First-principles data

1. spinel CuRh4FeS8 (F-43m, no. 216): LDA (remark: doubtful: it includes the strain energy of another functional's geometry) formation energy from the elements -0.73 eV per atom
2. ordered In0.25Ga0.75Te (P3m1, no. 156), -0.8% (0001) biaxial strain: PBE+D3(BJ) (remark: doubtful: the gap is so narrow that the bands may be inverted) directionally averaged hole effective mass (harmonic mean) 0.129 m_0